| crystal | space group | case | functional | atomic volume [Å³ per atom] |
|---|---|---|---|---|
| MgZrPd2 | P4/mmm | - | HSE03 | 18 |
| NaCdI3 | #148 | (0001) biaxial strain, ε = +2% | HSE06 | 38 |